At the HSE06 + Boltzmann transport with a constant mean free path level, LaIr₂As₂ in P4/nmm, No. 129 (r2SCAN lattice parameters and atomic positions) (remark: the same calculation in r2SCAN missed its lab check) shows an ordinary Hall coefficient R0 at 295 K in a weak field parallel to a (negative for electron-like carriers) of 1.78 ×10⁻¹⁰ m³/C, a low-field ordinary Hall coefficient RH at 295 K for B ∥ c of 5.55 ×10⁻¹⁰ m³/C and a 295 K ordinary Hall coeff. (low field, avg. over directions, − for electrons, + for holes) of 3.04 ×10⁻¹⁰ m³/C.
According to DFT-HSE06, Mg on Al's site in wurtzite AlN in P63mc (in its lowest form at each charge) (remark: not checked against measurements) has a lowest of the three principal elastic dipole components, charge -1, Fermi level pinned to the VBM (positive = lattice dilation) of -0.3 eV, an elastic dipole P_mid (intermediate eigenvalue, positive for outward expansion of the crystal), charge -1, EF = VBM of 10.9 eV and a most positive principal value of the elastic dipole tensor for charge state -1, Fermi level pinned at the VBM (positive for an expansive defect) of 10.9 eV.